According to r2SCAN+D3(BJ), the (0001) surface plane of α-quartz SiO2 (10.9 Å film) (remark: doubtful: it includes the strain energy of another functional's geometry) has a specific surface energy of 2.69 J/m². Experiment gives SiO2 (quartz, P3121) a mean surface energy of 0.78 J/m² (powder).
At the GGA-PBE level, the (0001) surface plane of corundum-type In2O3 (No. 167) (7.3 Å film) (remark: doubtful: it includes the strain energy of another functional's geometry) shows a specific surface energy of 1.08 J/m².
At the r²SCAN level, CsAuI2Cl (No. 139) shows an orientationally averaged effective hole mass (harmonic average) of 0.133 m₀.
At the PBE+D3(BJ) level, ordered In0.5Ga0.5Se (No. 12) shows a bulk modulus B_0 of 29 GPa.